Computed values

Q: What does DFT-HSE06 give for the (100) facet of SrCuNiP$_2$ [I$\bar{4}$m2] (film thickness 6.0 Å)?
A: The computed band gap is 0.00 eV.

Q: What does r2SCAN+D3(BJ) give for the (100) surface of ZnSb2 [P43212] (8.9 Å film)?
A: The computed band gap is 1.08 eV.